DFT results

r2SCAN+rVV10 on rescaled rev-vdW-DF2 geometries predicts that F in place of one Si atom 4.2 Å below the Ru/Si-terminated CsCl-type RuSi(110) surface (remark: the same calculation in rev-vdW-DF2 missed its lab check on pure metals) has a substitution energy of F for Si (F referenced to gas-phase HF minus ½ H2, Si to solid Si) of 3.77 eV.

BEEF-vdW on rescaled rev-vdW-DF2 geometries gives N in place of one Si atom 0.3 Å below the Si-terminated C49-TiSi2(021) surface (axes a < c < b, N relaxes off the site) (remark: the same calculation in rev-vdW-DF2 missed its lab check on pure metals; the real surface would probably be partly covered by its own adatoms) a substitution energy of N for Si (N referenced to gas-phase NH3 minus 3/2 H2, Si to solid Si) of 0.50 eV and an E_seg (vs. equivalent site 5.1 Å deep, negative when this site is preferred) of -2.54 eV.

rev-vdW-DF2 gives F_Al in RhAl(110) (Al/Rh-terminated, site depth 2.2 Å) (F shifts off the site during geometry optimization) (remark: this method missed its lab check on pure metals) a substitution energy of F for Al (F referenced to gas-phase HF minus ½ H2, Al to solid Al) of 5.10 eV and an E_seg (vs. equivalent site 4.3 Å deep, negative when this site is preferred) of 0.15 eV.

RPBE on rescaled rev-vdW-DF2 geometries predicts that substitutional Al at the Si site 2.1 Å below the Sc-terminated ScSi(010) surface (axes c < a < b) (remark: the same calculation in rev-vdW-DF2 missed its lab check on pure metals; run without spin, though it may be magnetic) has an E_sub (Al replacing Si, solid Al and Si as references) of 0.72 eV.

rev-vdW-DF2 gives the Ir(100) slab with a single Ru-for-Ir substitution at 1.8 Å depth (remark: this method missed its lab check on pure metals; the real surface reconstructs, unlike this one) an E_sub (Ru replacing Ir, solid Ru and Ir as references) of -0.22 eV and an E_seg (vs. equivalent site 3.8 Å deep, negative when this site is preferred) of -0.11 eV.

r2SCAN+rVV10 on rescaled rev-vdW-DF2 geometries gives Zn_Co in CoSi(100) (Co/Si-terminated, site depth 3.0 Å) (remark: the same calculation in rev-vdW-DF2 missed its lab check on pure metals; the slab may have a lower magnetic state; the clean slab may be magnetic) a Zn-for-Co substitutional energy E_subst (reference states: pure solid Zn, pure ferromagnetic solid Co) of 1.61 eV.

r2SCAN+rVV10 on rescaled rev-vdW-DF2 geometries gives the Rh(110) slab with a single Sb-for-Rh substitution at 5.2 Å depth (remark: the same calculation in rev-vdW-DF2 missed its lab check on pure metals) a substitution energy of Sb for Rh (Sb referenced to gas-phase SbH3 minus 3/2 H2, Rh to solid Rh) of -1.88 eV.

rev-vdW-DF2 gives the Si-terminated PtSi(011) slab with one Ti atom substituted for Si in its uppermost atomic plane (cell edges b₀ < a₀ < c₀) (remark: this method missed its lab check on pure metals; magnetic, but relaxed without spin) an E_sub (Ti replacing Si, solid Ti and Si as references) of 0.51 eV and an E_seg (vs. equivalent site 5.1 Å deep, negative when this site is preferred) of 0.24 eV.

r2SCAN+rVV10 on rescaled rev-vdW-DF2 geometries predicts that Ru in place of one Co atom 1.9 Å below the Co/Si-terminated CoSi2(110) surface (remark: the same calculation in rev-vdW-DF2 missed its lab check on pure metals; metastable, as the impurity lies lower away from the site) has a Ru-for-Co substitutional energy E_subst (reference states: pure solid Ru, pure ferromagnetic solid Co) of 0.69 eV and an E_seg (vs. equivalent site 3.8 Å deep, negative when this site is preferred) of -0.02 eV.

RPBE on rescaled rev-vdW-DF2 geometries gives the Si-terminated NbSi2(10-12) surface with one Si atom at 0.4 Å depth replaced by I (I shifts off the site during geometry optimization) (remark: the same calculation in rev-vdW-DF2 missed its lab check on pure metals) a substitution energy of I for Si (I referenced to gas-phase HI minus ½ H2, Si to solid Si) of -0.75 eV and an E_seg (vs. equivalent site 4.1 Å deep, negative when this site is preferred) of -4.45 eV.

r2SCAN+rVV10 on rescaled rev-vdW-DF2 geometries predicts that one carbon atom incorporated on the nickel sublattice of NiAl at 4.2 Å below the Al/Ni-terminated (110) face (C shifts off the site during geometry optimization) (remark: the same calculation in rev-vdW-DF2 missed its lab check on pure metals) has a substitution energy with C referenced to gas-phase CH4 minus 2 H2 and Ni to ferromagnetic bulk Ni of 4.98 eV.

RPBE on rescaled rev-vdW-DF2 geometries gives S in place of one Si atom 4.4 Å below the Si-terminated tetragonal MoSi2(112) surface (remark: the same calculation in rev-vdW-DF2 missed its lab check on pure metals) an incorporation energy of S in place of Si (vs. gaseous H2S less H2 for S, crystalline Si for the removed atom) of 1.44 eV.

r2SCAN+rVV10 on rescaled rev-vdW-DF2 geometries gives Ge in place of one Mo atom 4.0 Å below the stepped Mo(321) surface (remark: the same calculation in rev-vdW-DF2 missed its lab check on pure metals) an E_sub (Ge replacing Mo, solid Ge and Mo as references) of 0.07 eV.

RPBE on rescaled rev-vdW-DF2 geometries predicts that Br in place of one Cu atom 3.6 Å below the Cu(100) surface (remark: the same calculation in rev-vdW-DF2 missed its lab check on pure metals) has a substitution energy of Br for Cu (Br referenced to gas-phase HBr minus ½ H2, Cu to solid Cu) of 2.66 eV and an E_seg (vs. equivalent site 5.4 Å deep, negative when this site is preferred) of 0.10 eV.

rev-vdW-DF2 predicts that Ga substituting for one Si atom at a depth of 0.5 Å in Si-terminated tetragonal WSi2(112) (remark: this method missed its lab check on pure metals) has a substitution energy of Ga for Si (Ga referenced to gas-phase GaH3 minus 3/2 H2, Si to solid Si) of -1.45 eV and an E_seg (vs. equivalent site 4.4 Å deep, negative when this site is preferred) of -0.61 eV.

rev-vdW-DF2 gives In in place of one Pd atom in the top plane of the Pd(100) surface (remark: this method missed its lab check on pure metals) a substitution energy of In for Pd (In referenced to gas-phase InH3 minus 3/2 H2, Pd to solid Pd) of -4.33 eV and an E_seg (vs. equivalent site 3.9 Å deep, negative when this site is preferred) of -0.32 eV.

r2SCAN+rVV10 on rescaled rev-vdW-DF2 geometries predicts that the W(110) slab with a single Ag-for-W substitution at 2.2 Å depth (remark: the same calculation in rev-vdW-DF2 missed its lab check on pure metals) has an E_sub (Ag replacing W, solid Ag and W as references) of 2.62 eV and an E_seg (vs. equivalent site 4.4 Å deep, negative when this site is preferred) of -0.01 eV.

BEEF-vdW on rescaled rev-vdW-DF2 geometries gives the Si-terminated TaSi2(10-12) surface with one Si atom at 0.4 Å depth replaced by Zn (remark: the same calculation in rev-vdW-DF2 missed its lab check on pure metals) an E_sub (Zn replacing Si, solid Zn and Si as references) of 0.58 eV and an E_seg (vs. equivalent site 4.2 Å deep, negative when this site is preferred) of -0.52 eV.

rev-vdW-DF2 predicts that the Ru(0001) slab with a single Cu-for-Ru substitution at 4.2 Å depth (remark: this method missed its lab check on pure metals) has an E_sub (Cu replacing Ru, solid Cu and Ru as references) of 0.83 eV.

RPBE on rescaled rev-vdW-DF2 geometries predicts that H in place of one Si atom 4.9 Å below the Ni/Si-terminated NiSi(111) surface (axes b < a < c, H sits at the side of the vacancy, whose formation is included) (remark: the same calculation in rev-vdW-DF2 missed its lab check on pure metals) has a substitution energy (H taken from gaseous ½ H2, Si returned to solid Si) of 1.62 eV.

DFT (r2SCAN) predicts that amorphous Pd80Si20 with one Pd atom replaced by Cu (site average) (remark: not checked against measurements; a learned potential made the glass) has a formation energy of the substitutional atom, bulk Cu and Pd references of 0.37 eV.

rev-vdW-DF2 predicts that Sn in place of one Ta atom 4.6 Å below the Ta(110) surface (remark: this method missed its lab check on pure metals) has a substitution energy E_sub (Sn from solid α-Sn, Ta to solid Ta) of -0.17 eV.

RPBE on rescaled rev-vdW-DF2 geometries predicts that one nickel atom incorporated on the scandium sublattice of Al3Sc at 4.9 Å below the Al/Sc-terminated (111) face (remark: the same calculation in rev-vdW-DF2 missed its lab check on pure metals) has an E_sub (Ni replacing Sc, vs. solid Sc and FM solid Ni) of 1.74 eV.

RPBE on rescaled rev-vdW-DF2 geometries gives Pt in place of one Si atom 4.2 Å below the Si-terminated MnP-type RhSi(011) surface (axes b < a < c) (remark: the same calculation in rev-vdW-DF2 missed its lab check on pure metals) an E_sub (Pt replacing Si, solid Pt and Si as references) of 2.91 eV.